First-principles data

| Crystal | Symmetry | Method | Independent-particle birefringence Δn in the long-wavelength limit | Long-wavelength refractive index (IPA) |
|---|---|---|---|---|
| Y₂W₂O₇ | C2/m | r2SCAN+U with independent particles and r2SCAN+U's gap, at long wavelengths | 0.050 | 2.29 |
| ordered In₀.₇₅Al₀.₂₅P | I-42m | r2SCAN+rVV10 with independent particles and HSE06's gap, at long wavelengths | 0.011 | 2.93 |
| ScSbTe₃ | Pnma | r2SCAN with independent particles and HSE06's gap, at long wavelengths | 0.290 | 3.83 |
| orthorhombic magnesium germanium nitride | Pna2₁ | r2SCAN with independent particles and HSE06's gap, at long wavelengths | 0.022 | 2.09 |
| MgZn4Te5 | I-4 | r2SCAN+rVV10 with independent particles and G0W0's gap, at long wavelengths | 0.000 | 2.56 |
| Ca₂TiWO₆ | P2₁/c | r2SCAN+U with independent particles and r2SCAN+U's gap, at long wavelengths | 0.097 | 2.60 |
| KInSe₂ | I-42d | r2SCAN with independent particles and HSE06's gap, at long wavelengths | 0.183 | 2.26 |
| Bi₃AsTe₆ | R3m | r2SCAN with independent particles and HSE06's gap, at long wavelengths | 0.464 | 4.94 |
| AgScW2O8 | C2/m | r2SCAN with independent particles and HSE06's gap, at long wavelengths | 0.052 | 2.21 |
| perovskite TbVO₃ | Pnma | r2SCAN+U with independent particles and r2SCAN+U's gap, at long wavelengths | 0.191 | 2.34 |
| ordered Mg₀.₈Cd₀.₂Te | P3m1 | r2SCAN with independent particles and G0W0's gap, at long wavelengths | 0.013 | 2.25 |
| ordered Sc₀.₅In₀.₅N | Pna2₁ | r2SCAN with independent particles and HSE06's gap, at long wavelengths | 0.035 | 2.38 |